Calculated properties

HSE06 gives N on O's site next to interstitial Cu in α-Al2O3 [R-3c] (remark: the host may rearrange around N_O–Cu_i(-2)) a M_tot (q = -2) of 0 Bohr magnetons.